compound	space group	method	remark	result
SiGe5N8	No. 6	PBE	-	V/N 12.5 Å³ per atom
Mg4TeSe3	No. 215	PET-OMAD-S (machine-learned potential)	without LO-TO splitting	highest optical phonon frequency at Γ 302 cm^-1